{"formula": "Cu₂Na₃O₄", "sg": "P2₁/c, no. 14", "xc": "r2SCAN", "Cu 3d orbital occupancy per atom": 9.1, "mean energy of the filled copper 3d states measured from the valence band edge [eV]": -3.34, "O 2p orbital occupancy per atom": 5.2, "mean energy of the filled oxygen 2p states measured from the valence band edge [eV]": -3.32}
{"formula": "InPtRhMn", "sg": "I4̄m2, no. 119", "xc": "r2SCAN", "Mn 3d orbital occupancy per atom": 5.4, "occupied Mn 3d band center relative to the Fermi level [eV]": -3.31, "Rh 4d orbital occupancy per atom": 8.5, "occupied Rh 4d band center relative to the Fermi level [eV]": -2.34, "Pt 5d orbital occupancy per atom": 9.1, "occupied Pt 5d band center relative to the Fermi level [eV]": -3.68}
{"formula": "NiAuSb4", "sg": "P21/c", "xc": "r2SCAN", "Ni 3d orbital occupancy per atom": 8.9, "occupied Ni 3d band center relative to the Fermi level [eV]": -2.47, "Au 5d orbital occupancy per atom": 9.5, "occupied Au 5d band center relative to the Fermi level [eV]": -5.52, "Sb 5s orbital occupancy per atom": 1.8, "occupied Sb 5s band center relative to the Fermi level [eV]": -9.45}
{"formula": "V₂Eu₂CaO₈", "sg": "R3̄m, no. 166", "xc": "r2SCAN", "O 2p orbital occupancy per atom": 4.8, "mean energy of the filled oxygen 2p states measured from the valence band edge [eV]": -5.38}
{"formula": "HoDyNBr₃", "sg": "C2/m, no. 12", "xc": "r2SCAN+rVV10", "Br 4p orbital occupancy per atom": 5.3, "mean energy of the filled bromine 4p states measured from the valence band edge [eV]": -2.65}
{"formula": "Mn2Sb3O6Cl", "sg": "P2/c", "xc": "r2SCAN+U+rVV10", "Mn 3d orbital occupancy per atom": 5.2, "mean energy of the filled manganese 3d states measured from the valence band edge [eV]": -2.59, "Sb 5s orbital occupancy per atom": 1.5, "mean energy of the filled antimony 5s states measured from the valence band edge [eV]": -6.90, "Sb 5p orbital occupancy per atom": 1.6, "mean energy of the filled antimony 5p states measured from the valence band edge [eV]": -4.23}
{"formula": "WAg₂O₂F₄", "sg": "Pbcn, no. 60", "xc": "r2SCAN", "Ag 4d orbital occupancy per atom": 9.9, "mean energy of the filled silver 4d states measured from the valence band edge [eV]": -0.95, "W 5d orbital occupancy per atom": 3.0, "mean energy of the filled tungsten 5d states measured from the valence band edge [eV]": -5.37, "O 2p orbital occupancy per atom": 4.7, "mean energy of the filled oxygen 2p states measured from the valence band edge [eV]": -3.38}
{"formula": "IrMg₂Sb", "sg": "P6₃/mmc, no. 194", "xc": "r2SCAN", "Ir 5d orbital occupancy per atom": 8.5, "occupied Ir 5d band center relative to the Fermi level [eV]": -3.18, "Sb 5s orbital occupancy per atom": 1.7, "occupied Sb 5s band center relative to the Fermi level [eV]": -10.76, "Sb 5p orbital occupancy per atom": 4.0, "occupied Sb 5p band center relative to the Fermi level [eV]": -4.46}
{"formula": "V₆C₂N", "sg": "P3̄1m, no. 162", "xc": "r2SCAN", "V 3d orbital occupancy per atom": 3.8, "occupied V 3d band center relative to the Fermi level [eV]": -2.24, "C 2p orbital occupancy per atom": 3.3, "occupied C 2p band center relative to the Fermi level [eV]": -4.50, "N 2p orbital occupancy per atom": 4.1, "occupied N 2p band center relative to the Fermi level [eV]": -6.02}
{"formula": "IrPd₂O₆", "sg": "Pnnm, no. 58", "xc": "r2SCAN", "Pd 4d orbital occupancy per atom": 7.9, "occupied Pd 4d band center relative to the Fermi level [eV]": -4.45, "Ir 5d orbital occupancy per atom": 6.5, "occupied Ir 5d band center relative to the Fermi level [eV]": -4.27, "O 2p orbital occupancy per atom": 4.8, "occupied O 2p band center relative to the Fermi level [eV]": -4.65}
{"formula": "SrAu6Zn6", "sg": "Immm", "xc": "r2SCAN", "Au 5d orbital occupancy per atom": 9.8, "occupied Au 5d band center relative to the Fermi level [eV]": -4.76, "Zn 3d orbital occupancy per atom": 10, "occupied Zn 3d band center relative to the Fermi level [eV]": -7.80}
{"formula": "SnPd₂Ca", "sg": "P6₃/mmc, no. 194", "xc": "r2SCAN", "Pd 4d orbital occupancy per atom": 9.5, "occupied Pd 4d band center relative to the Fermi level [eV]": -3.02, "Sn 5s orbital occupancy per atom": 1.5, "occupied Sn 5s band center relative to the Fermi level [eV]": -7.68, "Sn 5p orbital occupancy per atom": 3.0, "occupied Sn 5p band center relative to the Fermi level [eV]": -2.92}
{"formula": "LiCmOSe", "sg": "P4/nmm, no. 129", "xc": "r2SCAN", "Se 4p orbital occupancy per atom": 5.0, "mean energy of the filled selenium 4p states measured from the valence band edge [eV]": -1.48}
{"formula": "In₅CuY₃", "sg": "P6̄2m, no. 189", "xc": "r2SCAN", "Y 4d orbital occupancy per atom": 2.1, "occupied Y 4d band center relative to the Fermi level [eV]": -2.04, "Cu 3d orbital occupancy per atom": 9.7, "occupied Cu 3d band center relative to the Fermi level [eV]": -3.40, "In 5s orbital occupancy per atom": 1.1, "occupied In 5s band center relative to the Fermi level [eV]": -6.11}
{"formula": "Ga₃Ru₄V", "sg": "I4/mmm, no. 139", "xc": "r2SCAN", "V 3d orbital occupancy per atom": 3.6, "occupied V 3d band center relative to the Fermi level [eV]": -2.57, "Ru 4d orbital occupancy per atom": 7.4, "occupied Ru 4d band center relative to the Fermi level [eV]": -2.34, "Ga 4s orbital occupancy per atom": 1.0, "occupied Ga 4s band center relative to the Fermi level [eV]": -7.53}
{"formula": "Na2CoGeO4", "sg": "Pmn21", "xc": "r2SCAN+U", "Co 3d orbital occupancy per atom": 7.2, "mean energy of the filled cobalt 3d states measured from the valence band edge [eV]": -2.62, "Ge 4s orbital occupancy per atom": 0.5, "mean energy of the filled germanium 4s states measured from the valence band edge [eV]": -7.43, "Ge 4p orbital occupancy per atom": 1.0, "mean energy of the filled germanium 4p states measured from the valence band edge [eV]": -4.54}
{"formula": "BiAuAg", "sg": "P4/nmm, no. 129", "xc": "r2SCAN", "Bi 6p orbital occupancy per atom": 3.4, "occupied Bi 6p band center relative to the Fermi level [eV]": -3.29}
{"formula": "Pd7AgSe2", "sg": "I4/mmm", "xc": "r2SCAN", "Pd 4d orbital occupancy per atom": 9.3, "occupied Pd 4d band center relative to the Fermi level [eV]": -2.67, "Ag 4d orbital occupancy per atom": 9.9, "occupied Ag 4d band center relative to the Fermi level [eV]": -4.07, "Se 4p orbital occupancy per atom": 4.2, "occupied Se 4p band center relative to the Fermi level [eV]": -5.65}
{"formula": "RhNi₂Co", "sg": "I4/mmm, no. 139", "xc": "r2SCAN", "Co 3d orbital occupancy per atom": 7.6, "occupied Co 3d band center relative to the Fermi level [eV]": -2.98, "Ni 3d orbital occupancy per atom": 8.8, "occupied Ni 3d band center relative to the Fermi level [eV]": -2.35, "Rh 4d orbital occupancy per atom": 8.4, "occupied Rh 4d band center relative to the Fermi level [eV]": -3.30}
{"formula": "CoCdP₄O₁₂", "sg": "C2/c, no. 15", "xc": "r2SCAN+U", "Cd 4d orbital occupancy per atom": 10, "mean energy of the filled cadmium 4d states measured from the valence band edge [eV]": -6.36, "Co 3d orbital occupancy per atom": 7.2, "mean energy of the filled cobalt 3d states measured from the valence band edge [eV]": -2.14, "P 3p orbital occupancy per atom": 1.1, "mean energy of the filled phosphorus 3p states measured from the valence band edge [eV]": -6.45}
{"formula": "half-Heusler PbAuDy", "xc": "r2SCAN", "Dy 5d orbital occupancy per atom": 2.1, "occupied Dy 5d band center relative to the Fermi level [eV]": -2.86, "Au 5d orbital occupancy per atom": 9.5, "occupied Au 5d band center relative to the Fermi level [eV]": -5.54, "Pb 6s orbital occupancy per atom": 1.6, "occupied Pb 6s band center relative to the Fermi level [eV]": -9.16}
{"formula": "Ir₃RhY₂", "sg": "R3̄m, no. 166", "xc": "r2SCAN", "Y 4d orbital occupancy per atom": 2.1, "occupied Y 4d band center relative to the Fermi level [eV]": -2.89, "Rh 4d orbital occupancy per atom": 8.3, "occupied Rh 4d band center relative to the Fermi level [eV]": -2.75, "Ir 5d orbital occupancy per atom": 8.0, "occupied Ir 5d band center relative to the Fermi level [eV]": -3.00}
{"formula": "BiPd₆Ba₂Sb", "sg": "C2/m, no. 12", "xc": "r2SCAN+rVV10", "Ba 5p orbital occupancy per atom": 6.0, "occupied Ba 5p band center relative to the Fermi level [eV]": -13.64, "Pd 4d orbital occupancy per atom": 9.5, "occupied Pd 4d band center relative to the Fermi level [eV]": -2.78, "Bi 6s orbital occupancy per atom": 1.7, "occupied Bi 6s band center relative to the Fermi level [eV]": -11.61}
{"formula": "CrBiGeO₅", "sg": "P1̄, no. 2", "xc": "r2SCAN+U", "Bi 6s orbital occupancy per atom": 1.8, "mean energy of the filled bismuth 6s states measured from the valence band edge [eV]": -8.97, "Bi 6p orbital occupancy per atom": 1.3, "mean energy of the filled bismuth 6p states measured from the valence band edge [eV]": -4.49, "Cr 3d orbital occupancy per atom": 4.0, "mean energy of the filled chromium 3d states measured from the valence band edge [eV]": -2.24}